{"compound": "amorphous InZnO_x (In/Zn = 2/1)", "system": "In atom (bonded to 6 O; 3.84 Å from the defect) at an O vacancy holding one H (charge +1; as H on metal; the missing O was bonded to 2 In and 1 Zn; nearest metals Zn at 1.8 Å, In at 2.1 Å, In at 2.6 Å, In at 3.7 Å and Zn at 3.8 Å)", "method": "HSE06 on r²SCAN geometries", "remark": "such values missed their lab check, which had only other elements; a learned potential made the glass; includes a lasting rearrangement of the glass", "quadrupole coupling C_Q of ¹¹⁵In [MHz]": 133}
{"compound": "reaction Co(EtCp)* → Co(cyclo[C(CHCH3)CHCHCHCH])* + H* on Co(0001)", "method": "harmonic transition-state theory on RPBE//rev-vdW-DF2", "remark": "an adsorbate's ring lies on the surface, and has nearly left its metal; the barrier may be too low, as DFT didn't follow the whole path", "log10 of the backward rate constant in s⁻¹ (300 °C, per site at unit coverages)": 7.4}
{"compound": "ordered In0.125Al0.875N", "space_group": "Cm, No. 8", "system": "Li atom occupying an Al lattice site, an ordered alloy, on the 2a site with 4 N neighbours at a mean 1.91 Å", "method": "r²SCAN with HSE06 band edges + a polaron self-interaction correction", "remark": "a lower state may be missing; the host's gap may be too narrow", "transition level above valence band (-1/-2) [eV]": 1.95, "transition level below conduction band (-1/-2) [eV]": 2.58}
{"compound": "GaP (gallium phosphide)", "system": "complex formed by a Si atom occupying a Ga lattice site and a Ga vacancy, charge +1, spin 3/2, about Cs symmetry, nucleus: P with 3 Ga at 2.34 to 2.37 Å, 3.92 Å from the atom with the most spin, mean of 2 alike", "method": "PBEsol on HSE06 geometries", "remark": "the ground state is unsure; not a gapped ground state in this method; the isotropic part lacks core polarization; in a test radical the isotropic part was over 25% off the all-electron value", "isotropic ³¹P hyperfine coupling a [MHz]": 109, "axial ³¹P hyperfine coupling b (A∥ = a + 2b) [MHz]": 49.4}
{"compound": "H interstitial near the interface of fully strained Al0.5Ga0.5N on GaN(0001)", "system": "0.1 Å into the Al0.5Ga0.5N from interface 2, the N face, (000-1), of GaN against Al0.5Ga0.5N, bonded to 1 Ga + 1 N at charge +1, bonded to 2 Al + 1 Ga at charge -1", "method": "HISS", "remark": "one site in one model; the same calculation in HSE06 missed its lab check", "transition level above valence band of GaN (+1/-1) [eV]": 3.13}
{"compound": "4H-silicon carbide", "system": "complex formed by a Cl atom occupying a C lattice site and a C vacancy, 4H polytype, charge +3, on the C site with 4 Si at 1.89 Å and the C site with 4 Si at 1.88 to 1.90 Å, atom: C with 4 Si at 1.82 to 1.91 Å, 3.1 Å from the defect", "method": "PBEsol ΔSCF on r²SCAN geometries", "remark": "such values missed their lab check", "core-level C 1s binding-energy shift (relative to the same site in the perfect crystal) [eV]": 1.40, "core-level C 1s binding-energy shift (relative to the mean over C's sites in the perfect crystal) [eV]": 1.38}
{"compound": "the gas-phase abstraction ScCp2Cl + CH3 → ScCp2 + CH3Cl", "method": "transition-state theory with Eckart tunneling on ωB97M-V//ωB97X-D3(BJ)", "remark": "not checked against measurements", "log10 of the rate constant in cm³ molecule⁻¹ s⁻¹ (100 °C, high-pressure limit)": -29.0, "log10 of the rate constant in cm³ molecule⁻¹ s⁻¹ (200 °C, high-pressure limit)": -25.8, "log10 of the rate constant in cm³ molecule⁻¹ s⁻¹ (300 °C, high-pressure limit)": -23.6, "log10 of the rate constant in cm³ molecule⁻¹ s⁻¹ (400 °C, high-pressure limit)": -22.1}
{"compound": "InN (indium nitride)", "system": "Li interstitial defect", "method": "DD-RSH-CAM", "remark": "a lower state may be missing; this method missed its lab check", "highest stable charge [e]": 1, "lowest stable charge [e]": 0.00}
{"compound": "exchange reaction MoO2(CH3)Br(g) + Al(CH3)3(g) → MoO2(CH3)2(g) + Al(CH3)2Br(g)", "method": "ωB97M-V//ωB97X-D3(BJ)", "remark": "not checked against measurements; the saddle lies below the separated products; a lower saddle may exist", "activation enthalpy at 298 K (from separated reactants, singlet path) [kJ/mol]": -49.6}
{"compound": "W(110)/w-Al0.67Sc0.33N(0001)/W(110) capacitor in short circuit", "system": "8 cation planes thick, ordered alloy with zigzag chains of the rarer cation, bcc W strained to fit the film, abrupt single-domain model, with 2/3 N added for each outermost cation at its top interface, polarized toward the top interface", "method": "TASK on r²SCAN+rVV10 geometries", "remark": "not checked against measurements", "out-of-plane electric field in the film (negative if it opposes the polarization) [MV/cm]": 6.8}
{"compound": "gas-phase dissociative ionization e⁻ + GeF(hmds) → Ge(hmds)⁺ + F + 2 e⁻", "system": "hmds: bis(trimethylsilyl)amido", "method": "ωB97M-V//ωB97X-D3(BJ)", "remark": "not checked against measurements", "thermochemical threshold energy at 0 K [eV]": 11.20}
{"compound": "hydroxylated monoclinic HfO2(-111), with 2.3 terminal OH, 2.3 bridging OH and 2.3 H2O per nm²", "system": "one impact of a neutral 50 eV Ar atom, incident along the normal, aimed at a point 0.1 Å from the highest Hf atom, on a line that passes 1.78 Å from O 1.0 Å below the top and 0.10 Å from Hf 2.1 Å below the top, slab at 0 K, at the moment of the greatest force on the projectile", "method": "RPBE on r²SCAN geometries", "remark": "not checked against measurements; the pseudopotentials make the closest collision's repulsion too high; one trajectory, not a mean", "potential energy (relative to the slab at rest and the projectile far away) [eV]": 41.41}
{"compound": "amorphous InZnO_x (In/Zn = 1/5)", "system": "Zn atom (bonded to 4 O; 3.39 Å from the defect) at an O vacancy holding one H (charge +1; as H on metal; the missing O was bonded to 2 In and 2 Zn; nearest metals Zn at 2.0 Å, Zn at 2.0 Å, In at 2.2 Å, In at 2.9 Å and Zn at 3.2 Å)", "method": "LAK on r²SCAN geometries", "remark": "such values missed their lab check; a learned potential made the glass", "quadrupole coupling C_Q of ⁶⁷Zn [MHz]": 20.8}
{"compound": "pre-reaction complex of the gas-phase protolysis GeH2(OH)2 + H2O → GeH(OH)3 + H2", "system": "singlet", "method": "PBE0-D3(BJ)//ωB97X-D3(BJ)", "remark": "not checked against measurements", "enthalpy at 298 K relative to the separated reactants [kJ/mol]": -28.8}
{"compound": "lone P ad-atom on Pd(111)", "method": "DFT (PBEsol)", "remark": "not checked against measurements", "adsorption energy from the free atom (negative if bound) [eV]": -5.991}
{"compound": "aqueous conversion of [Zr(C4H4O6)(OH)(H2O)4]⁺ (pentagonal bipyramidal, singlet, ligand bound by 1 alcohol O and 1 carboxyl O, protonated at alcohol O and carboxyl O) to [Zr(C4H4O6)(OH)(H2O)5]⁺ (square antiprismatic, singlet, ligand bound by 1 alcohol O and 1 carboxyl O, protonated at alcohol O and carboxyl O)", "system": "balanced by liquid water; ligand, in any protonation state: L-tartrate", "method": "ωB97M-V/SMD//B3LYP-D4 with 12 explicit outer waters and a learned potential's vibrations", "remark": "not checked against measurements; unsure by about 10 kJ/mol", "standard Gibbs energy change at 25 °C [kJ/mol]": 17.0}
{"compound": "the reaction Mo(PhEt)2* → Mo(PhEt)* + PhEt* on Mo(110) precovered with 4.6 H per nm²", "system": "1.75 nm² cell, PhEt: ethylbenzene", "method": "RPBE//rev-vdW-DF2", "remark": "the path may rise further; only an estimate, as no saddle converged; the reactant is unbound in this method, so this means little", "activation barrier from the adsorbed reactant [eV]": 1.19}
{"compound": "amorphous phase of In-Ga-Zn-O with 10:1:1 cation stoichiometry", "system": "O atom (bonded to 3 In; 1.92 Å from the defect) at two interstitial H from a split H2 (charge 0; as one H on metal and a hydroxyl; the metals nearest to either H are In at 1.9 Å, In at 2.0 Å, In at 2.5 Å, In at 2.6 Å and In at 2.7 Å)", "method": "r2SCAN meta-GGA", "remark": "not checked against measurements; a learned potential made the glass; with the core hole its sign may differ", "initial-state O 1s binding-energy shift (relative to its element's mean in the defect-free film) [eV]": -0.13, "initial-state O 1s binding-energy shift (relative to the same atom without the defect) [eV]": 0.44}
{"compound": "reaction (CH3)2NNH2* → N(CH3)2* + NH2* on Rh(111) precovered with 1.9 (EtCp) per nm²", "system": "1.57 nm² cell", "method": "r²SCAN+rVV10//rev-vdW-DF2", "remark": "the same calculation in rev-vdW-DF2 missed its lab check on clean surfaces' barriers; the slab's lower magnetic state isn't used; the clean surface's cell may differ in width", "energy of the transition state less that on the clean surface, both relative to the gas [eV]": 0.54}
{"compound": "InGaZnO4 (IGZO)", "space_group": "P2/m, No. 10", "system": "N interstitial defect, Ga and Zn ordered in rows, charge 0, spin 1/2, about Cs symmetry, nucleus: O with 1 Zn at 1.99 Å and 3 In at 2.13 to 2.18 Å, 3.84 Å from the atom with the most spin, mean of 2 alike", "method": "r²SCAN on HSE06 geometries", "quadrupole coupling eQVzz/h of ¹⁷O [MHz]": 0.98, "net spin on the atom (in its Voronoi cell) [electrons]": 0.009}
{"compound": "bare NiSi(010), in the setting Pnma, whose b is the shortest axis", "system": "N atom (bonded to C and W) of intact adsorbed W(NtBu)2(NMe2)2, coverage 0.44 per nm²", "method": "PBEsol ΔSCF on r²SCAN+rVV10 geometries", "remark": "its lab check passed, but had no case like this; the thin slab distorts; the surface is metastable, as it has a lower form; partly dissociated, with a bond stretched by over 18%", "core-level N 1s binding energy (from the Fermi level, calibrated to one measured line) [eV]": 397.57}
{"compound": "silicon (space group Fd-3m) with a substitutional cadmium concentration of 1.5×10²¹ atoms/cm³ (3.12 at.%)", "system": "periodic array of neutral dopants, at the undoped r2SCAN lattice, no spin-orbit coupling", "method": "HSE06 on r²SCAN geometries", "remark": "not checked against measurements; its carriers are neither clearly free nor bound; the valence band edge is ill-defined", "calculated mean energy of the second-lowest minority-spin impurity band in the gap (above the valence band edge) [eV]": 0.43, "calculated bottom of the second-lowest minority-spin impurity band in the gap (above the valence band edge) [eV]": 0.18, "calculated top of the second-lowest minority-spin impurity band in the gap (above the valence band edge) [eV]": 0.92, "filling of the second-lowest minority-spin impurity band in the gap [%]": 13, "share on Cd of the second-lowest minority-spin impurity band in the gap [%]": 21, "share on Cd's neighbors of the second-lowest minority-spin impurity band in the gap [%]": 34}
{"compound": "AlH2Cp adsorbed on Al/Cu-terminated θ-CuAl2(101)", "method": "optB88-vdW//rev-vdW-DF2", "remark": "the same calculation in rev-vdW-DF2 missed its lab check", "formation energy (against AlH2Cp(g)) [eV]": -1.54, "formation energy (against Al(s), CH4(g) and H2(g)) [eV]": 4.87}
{"compound": "Si-Si bond-breaking attack of OH⁻(aq) on the Si(SiH3)2(OH)-SiH3 cluster model of silicon", "system": "no further explicit waters, etchant at 1 mol/L, associative path", "method": "ωB97M-V/C-PCM//B3LYP-D4", "remark": "this method missed its lab check; with so few waters the separated reactants lie too high, so the etchant seems too reactive", "Gibbs energy of the reactant complex relative to the separated reactants (25 °C) [kJ/mol]": -76.4, "Gibbs energy of the first transition state relative to the separated reactants (Si-O forms and H transfer, 25 °C) [kJ/mol]": -20.1, "Gibbs energy of the first intermediate relative to the separated reactants (adduct, 25 °C) [kJ/mol]": -73.8, "Gibbs energy of the second transition state relative to the separated reactants (Si-Si breaks, 25 °C) [kJ/mol]": -63.2, "Gibbs energy of the second intermediate relative to the separated reactants (with the bond broken and a new group on the center, 25 °C) [kJ/mol]": -84.8, "Gibbs energy of the third transition state relative to the separated reactants (H transfer, 25 °C) [kJ/mol]": -73.7}
{"compound": "GaN:As (P6₃mc) with [As] = 6.1×10²⁰ cm⁻³ (1.39% of N sites)", "system": "periodic array of neutral dopants, at the undoped r2SCAN lattice, no spin-orbit coupling", "method": "TASK on r²SCAN geometries", "remark": "not checked against measurements", "shift on doping of the lowest level into which the valence band edge splits [eV]": -0.120, "spectral weight of the lowest level into which the valence band edge splits [%]": 53, "shift on doping of the second-lowest level into which the valence band edge splits [eV]": 0.290, "spectral weight of the second-lowest level into which the valence band edge splits [%]": 41}
{"compound": "wurtzite AlN", "space_group": "P63mc", "system": "Si on Al's site next to a vacancy of Al, charge -1, spin 1/2, about C1 symmetry, nucleus: Al with 4 N at 1.87 to 1.90 Å, 1.87 Å from the atom with the most spin, the higher in isotropic coupling's size of 2 such", "method": "HSE06 hybrid DFT", "remark": "the isotropic part lacks core polarization", "isotropic ²⁷Al hyperfine coupling a [MHz]": -29.1, "axial ²⁷Al hyperfine coupling b (A∥ = a + 2b) [MHz]": 1.06}
{"compound": "reaction Al(CH3)* → Al* + CH3* on Al/Rh-terminated RhAl(110) precovered with 5.9 Al(CH3) per nm²", "system": "1.01 nm² cell", "method": "harmonic transition-state theory on r²SCAN+rVV10//rev-vdW-DF2", "remark": "the same calculation in rev-vdW-DF2 missed its lab check on clean surfaces' barriers; the layer rearranges into a higher form than its reference, and a lower one may exist; the barrier may be too high, as the path starts above the reactants' lowest state; the saddle has no imaginary mode on a rigid slab", "log10 of the backward rate constant in s⁻¹ (300 °C, per site at unit coverages)": 10.5}
{"compound": "rearranged NH2/NH-functionalized a-Si3N4 surface", "system": "one impact of a neutral 5 eV O atom, incident along the normal, on a line that passes 1.12 Å from N 4.2 Å below the top and 0.41 Å from Si 5.2 Å below the top, slab at 0 K", "method": "RPBE on r²SCAN geometries", "remark": "not checked against measurements; one trajectory, not a mean; a learned potential made the glass", "lasting energy change (of the relaxed slab holding the O and whatever left it, at rest, over the untouched slab and the free projectile) [eV]": -1.05}
{"compound": "bixbyite scandium oxide", "system": "complex formed by a Hf atom occupying a Sc lattice site and a Sc vacancy, in the lowest form on its migration path", "method": "DFT (PBEsol)", "remark": "not checked against measurements", "lowest principal value of the elastic dipole (positive if it expands the crystal) (charge -2, Fermi level at the valence band top) [eV]": 6.2, "middle principal value of the elastic dipole (positive if it expands the crystal) (charge -2, Fermi level at the valence band top) [eV]": 6.7, "highest principal value of the elastic dipole (positive if it expands the crystal) (charge -2, Fermi level at the valence band top) [eV]": 13.9}
{"compound": "Na-substituted polar orthorhombic ZrO2 with Na on 6.25% of cation sites and 4.69% of the O sites vacant to compensate it", "system": "stress-free, one quasi-random Zr30Na2O61 cell, uniform polarization reversal through the tetragonal structure", "method": "HSE06 on r²SCAN+rVV10 geometries", "remark": "not checked against measurements; the tetragonal structure is distorted; the reversed state isn't stable", "barrier to reach the tetragonal phase [meV per formula unit]": 19.5}
{"compound": "reactant complex of the gas-phase abstraction Ru(chd)(CO)3 + Br → Ru(cyclo[CH2CHCHCHCHCH])(CO)3 + HBr", "system": "doublet; chd: 1,3-cyclohexadiene", "method": "ωB97X-V", "C-H distance (bond that the reaction breaks) [Å]": 1.10, "C-H Mayer bond order (bond that the reaction breaks)": 0.92, "Br-H distance (bond that the reaction forms) [Å]": 2.97, "Br-H Mayer bond order (bond that the reaction forms)": 0.00}
{"compound": "GaN (gallium nitride)", "system": "complex formed by a Mn atom occupying a Ga lattice site and a Be interstitial defect, charge +1, Cs symmetry, local vibrational mode: the 3rd highest of 7, mostly of atoms other than the defect's Be, in a phonon gap", "method": "r2SCAN meta-GGA", "share of the mode's kinetic energy (on an N 1.66 Å from the defect's Be, the higher in share of 2 such)": 0.26, "share of the mode's kinetic energy (on an N 1.66 Å from the defect's Be, the lower in share of 2 such)": 0.23, "share of the mode's kinetic energy (on an N 1.73 Å from the defect's Be)": 0.15, "share of the mode's kinetic energy (on a nearby N)": 0.09, "share of the mode's kinetic energy (on the defect's Be)": 0.06}